Calculated properties

At the r²SCAN+rVV10 level, P4/nmm BaZrN2(001) on Pbca ZnSb(010) shows a work of separation of 0.42 J/m², a shortest distance across of 3.47 Å and an interface dipole of -1.98 eV.
According to r²SCAN+rVV10, Fm-3m BaS(100) on P42/mnm SnO2(100) has a work of separation of 0.56 J/m², a shortest distance across of 2.80 Å and an interface dipole of -1.98 eV.
According to r²SCAN+rVV10, TiAl(101) in contact with NbC(001) (remark: this method failed its lab check) has a work of separation of 2.83 J/m², a work of adhesion (at most twice the metal's surface energy) of 2.83 J/m² and a contact angle of 68 degrees.
According to r²SCAN+rVV10, cubic ErSb(100)/cubic Rb2TeCl6(100) (remark: this method failed a lab check: work of separation) has a work of separation of 0.33 J/m².
As measured, Ni on TiO2 has a work of adhesion of 1.76 J/m² (liquid metal, sessile drop). At the r²SCAN+rVV10 level, Ni(001) in contact with anatase-structured TiO2(001) (remark: this method failed a lab check: a work of adhesion's change between two substrates) shows a work of separation of 1.86 J/m², a work of adhesion (at most twice the metal's surface energy) of 1.86 J/m² and a contact angle of 111 degrees.
At the r²SCAN+rVV10 level, hexagonal InN(11-20)/cubic SiGe(110) shows a work of separation of 2.40 J/m², a shortest distance across of 1.73 Å and an interface dipole of -0.86 eV.
According to r²SCAN+rVV10, Bi(0001) in contact with V-terminated V3Si(001) has a work of separation of 1.74 J/m², a work of adhesion (at most twice the metal's surface energy) of 0.62 J/m², a contact angle of 0 degrees and a spacing of 1.46 Å.
At the r²SCAN+rVV10 level, fcc Cu(110)/cubic CdS(110) (remark: this method failed a lab check: work of separation) shows a work of separation of 1.42 J/m².
At the r²SCAN+rVV10 level, orthorhombic LaCrO3(001)/SiC(110) [F-43m] shows a work of separation of 3.69 J/m², a shortest distance across of 1.67 Å and an interface dipole of -1.77 eV.
According to r²SCAN+rVV10, tetragonal Cu2WS4(001)/cubic Ge(100) has a work of separation of 0.46 J/m², a shortest distance across of 2.40 Å and an interface dipole of 0.49 eV.
According to r²SCAN+rVV10, orthorhombic MoO3(100)/chalcopyrite MgGeP2(110) has a work of separation of 0.58 J/m², a shortest distance across of 1.87 Å and an interface dipole of 1.81 eV.
At the r²SCAN+rVV10 level, Bi(0001) in contact with tetragonal zirconia-structured HfO2(101) (remark: this method failed a lab check: a work of adhesion's change between two substrates) shows a work of separation of 0.34 J/m², a work of adhesion (at most twice the metal's surface energy) of 0.34 J/m² and a contact angle of 84 degrees.